Computed values

The (11-20) surface of Na4AgCl5 in R-3m (7.9 Å film) was studied in r2SCAN (remark: doubtful: it includes the strain energy of another functional's geometry), where its E$_{surf}$ equals 0.38 J/m².
The (11$\bar{2}$0) facet of HgZn$_3$STe$_3$ in No. 156 (10.6 Å slab) was studied in HSE06 (remark: doubtful: it includes the strain energy of another functional's geometry), where its E$_{surf}$ equals 0.07 J/m².
The (010) facet of Y$_3$Pt$_2$Si$_3$ in No. 63 (10.3 Å slab) was studied in MACE-MPA-0 (machine-learned potential), where its E$_{surf}$ equals 1.07 J/m².
Within HSE06, the (100) facet of SrAuIn in No. 62 (15.3 Å slab) (remark: doubtful: it includes the strain energy of another functional's geometry) is found to have an E$_{surf}$ of 0.82 J/m².
The (10$\bar{1}$0) facet of Hf$_6$GeAs$_2$ in No. 189 (12.4 Å slab) was studied in PBEsol, where its E$_{surf}$ equals 1.83 J/m².
The (100) surface of ScTiIr in Pnma (9.7 Å film) was studied in HSE06 (remark: doubtful: it includes the strain energy of another functional's geometry), where its E$_{surf}$ equals 1.92 J/m².
The (100) facet of WCo$_3$ in No. 59 (8.1 Å slab) was studied in PBEsol, where its E$_{surf}$ equals 3.09 J/m².
The (010) facet of AgAuCuSn in No. 11 (9.0 Å slab) was studied in r2SCAN, where its E$_{surf}$ equals 0.85 J/m².
Within WC, the (100) surface of HfCoSi2 in Cmcm (9.3 Å film) (remark: doubtful: it includes the strain energy of another functional's geometry) is found to have an E$_{surf}$ of 2.10 J/m².
Within r2SCAN, the (001) facet of CaMnF$_6$ in No. 225 (8.1 Å slab) is found to have an E$_{surf}$ of 0.31 J/m².
The (010) facet of Ta$_3$W$_3$Mo$_2$ in No. 71 (11.3 Å slab) was studied in HSE06 (remark: doubtful: it includes the strain energy of another functional's geometry), where its E$_{surf}$ equals 3.24 J/m².
Within r2SCAN, the (11$\bar{2}$0) facet of HfAuAl in No. 194 (8.9 Å slab) is found to have an E$_{surf}$ of 1.81 J/m².
Within AM05, the (101) facet of MnAl in No. 141 (13.2 Å slab) (remark: doubtful: it includes the strain energy of another functional's geometry) is found to have an E$_{surf}$ of 2.65 J/m².
The (010) facet of CsLiCd$_3$O$_4$ in No. 8 (3.7 Å slab) was studied in HSE06 (remark: doubtful: it includes the strain energy of another functional's geometry), where its E$_{surf}$ equals 0.39 J/m².
The (11$\bar{2}$0) facet of Hf$_2$ZrNbN$_4$ in No. 187 (4.6 Å slab) was studied in r2SCAN+SOC (remark: doubtful: it includes the strain energy of another functional's geometry), where its E$_{surf}$ equals 2.51 J/m².
The (010) facet of CoCu$_2$Al in No. 12 (6.7 Å slab) was studied in PET-OMat-S (machine-learned potential), where its E$_{surf}$ equals 1.92 J/m².
Within SevenNet-l3i5 (machine-learned potential), the (100) surface of MoB in I41/amd (4.7 Å film) is found to have an E$_{surf}$ of 2.83 J/m².
Within r2SCAN, the (110) facet of MgScNiCu in No. 216 (6.6 Å slab) is found to have an E$_{surf}$ of 1.37 J/m².
The (10$\bar{1}$0) facet of Y$_3$AuAl$_3$Ge$_2$ in No. 189 (12.1 Å slab) was studied in r2SCAN, where its E$_{surf}$ equals 1.02 J/m².
The (100) facet of Ag$_2$Te$_2$Se in No. 12 (13.8 Å slab) was studied in PBEsol, where its E$_{surf}$ equals 0.40 J/m².
Within LDA, the (101) surface of LaIrSbO in P4/nmm (7.6 Å film) (remark: doubtful: it includes the strain energy of another functional's geometry) is found to have an E$_{surf}$ of 1.16 J/m².
Within HISS, the (11$\bar{2}$0) facet of CaAg$_2$S$_2$ in No. 164 (6.2 Å slab) (remark: doubtful: it includes the strain energy of another functional's geometry) is found to have an E$_{surf}$ of 0.68 J/m².
The (001) surface of Au3InAl in P21/m (16.1 Å film) was studied in PET-OMAD-S (machine-learned potential), where its E$_{surf}$ equals 0.74 J/m².
The (100) facet of tetragonal YOCl (3.9 Å slab) was studied in r2SCAN, where its E$_{surf}$ equals 0.44 J/m².
Within PBEsol, the (11-20) surface of CsSnSb in P63mc (4.5 Å film) is found to have an E$_{surf}$ of 0.28 J/m².
Within PBEsol, the (100) facet of EuNiGe$_3$ in No. 107 (6.4 Å slab) is found to have an E$_{surf}$ of 1.01 J/m².
Within SevenNet-l3i5 (machine-learned potential), the (001) facet of HoB$_{12}$ in No. 225 (7.4 Å slab) is found to have an E$_{surf}$ of 3.05 J/m².
The (10$\bar{1}$1) facet of BaSi$_2$ in No. 191 (17.3 Å slab) was studied in LDA (remark: doubtful: it includes the strain energy of another functional's geometry), where its E$_{surf}$ equals 0.54 J/m².
Within PBEsol, the (110) facet of Sc$_2$ZrPd$_3$ in No. 123 (4.6 Å slab) is found to have an E$_{surf}$ of 1.37 J/m².
The (110) facet of Ta$_2$Nb$_5$ in No. 139 (9.3 Å slab) was studied in r2SCAN, where its E$_{surf}$ equals 2.30 J/m².
Within HSE06, the (11-20) surface of Ni2CuAl2 in R3m (6.7 Å film) (remark: doubtful: it includes the strain energy of another functional's geometry) is found to have an E$_{surf}$ of 1.63 J/m².
Within r2SCAN+rVV10, the (111) facet of Ni$_6$BSn$_2$ in No. 225 (13.0 Å slab) is found to have an E$_{surf}$ of 1.65 J/m².